First-principles data

[r2SCAN] LaN2Th in R-3m, No. 166: permittivity at 633 nm (ε1) = 0.13, permittivity at 633 nm (ε2) = 0.78
[r2SCAN] C2STi4Zn in P-6m2, No. 187: permittivity at 633 nm (ε1) = 2.1, permittivity at 633 nm (ε2) = 15
[r2SCAN] B2Ir5MoSc2 in P4/mbm, No. 127: permittivity at 633 nm (ε1) = 14, permittivity at 633 nm (ε2) = 28
[r2SCAN] ordered ScHf0.5Zr0.5 in R3m, No. 160: permittivity at 633 nm (ε1) = -3.9, permittivity at 633 nm (ε2) = 18
[r2SCAN] Ca5Mg4 in C2/m, No. 12: permittivity at 633 nm (ε1) = -9.5, permittivity at 633 nm (ε2) = 6.3
[r2SCAN] MgCu3Al9 in C2/m: permittivity at 633 nm (ε1) = -32, permittivity at 633 nm (ε2) = 34
[r2SCAN] AuOP2Pr2 in C2/m, No. 12: permittivity at 633 nm (ε1) = 11, permittivity at 633 nm (ε2) = 7.6
[r2SCAN] Pt2ScZn2 in P21/m, No. 11: permittivity at 633 nm (ε1) = -0.82, permittivity at 633 nm (ε2) = 16